First-principles data

MoGeSi(110) slab (No. 107), 4.6 Å slab by DFT (PBEsol) -> average nearest-neighbor distance ⟨d_NN⟩ 2.512 Å, film thickness measured between the outermost atomic centers 2.560 Å, min. internuclear distance 2.462 Å
Janus PtSSe (No. 156) by MACE-MPA-0 (machine-learned potential) (remark: doubtful: it includes the strain energy of another functional's geometry) -> heat of formation -0.31 eV atom⁻¹